DFT results

3C-CSi, Vac_C-Vac_C, 3C polytype, charge +1, spin 1/2, about Cs symmetry / DD-PBE0 on HSE06 geometries / net spin on all the C atoms 0.35 electrons / net spin on all the Si atoms 0.65 electrons
C in Fd-3m, F on C's site, charge -1, spin 1, about C3v symmetry / HSE / net spin on all the C atoms 1.87 electrons / net spin on all the F atoms 0.13 electrons